Simulation summary

## RbTmO2(0001) [R-3m] on top of CoAl2O4(111) [Fd-3m]
r²SCAN+rVV10 with HSE06 band edges results
remark: 4f levels left out
band offset VBM(RbTmO2) − VBM(CoAl2O4): 2.16 eV
band offset CBM(RbTmO2) − CBM(CoAl2O4): 2.19 eV

## CdS(110) [F-43m] on top of PbS(110) [Fm-3m], coincidence cell 2
r²SCAN+rVV10 with HSE06 band edges results
band offset VBM(CdS) − VBM(PbS): -1.39 eV
band offset CBM(CdS) − CBM(PbS): 0.281 eV

## P63/mmc MoTe2(0001) on Pnma SnSe(100)
r²SCAN+rVV10 with HSE06 band edges results
band offset VBM(MoTe2) − VBM(SnSe): -0.391 eV
band offset CBM(MoTe2) − CBM(SnSe): -0.165 eV

## I41/amd TiO2(101) on P-3m1 ZrSe2(0001)
r²SCAN+rVV10 with HSE06 band edges results
band offset VBM(TiO2) − VBM(ZrSe2): -2.45 eV
band offset CBM(TiO2) − CBM(ZrSe2): 0.300 eV

## CsF(110) [Fm-3m] on top of Ag2SeO4(011) [Fddd]
r²SCAN+rVV10 with HSE06 band edges results
band offset VBM(CsF) − VBM(Ag2SeO4): -1.44 eV
band offset CBM(CsF) − CBM(Ag2SeO4): 3.87 eV

## P63mc ZnO(10-10) on I-42d SiO2(110)
r²SCAN+rVV10 with HSE06 band edges results
band offset VBM(ZnO) − VBM(SiO2): 2.57 eV
band offset CBM(ZnO) − CBM(SiO2): -2.73 eV

## Fm-3m NiO(100) on R-3m CuCrO2(1-102)
r²SCAN+rVV10 with HSE06 band edges results
band offset VBM(NiO) − VBM(CuCrO2): -1.01 eV
band offset CBM(NiO) − CBM(CuCrO2): 0.362 eV

## PbF2(111) [Fm-3m] on top of Ge(111) [Fd-3m]
r²SCAN+rVV10 with HSE06 band edges results
band offset VBM(PbF2) − VBM(Ge): -2.84 eV
band offset CBM(PbF2) − CBM(Ge): 1.92 eV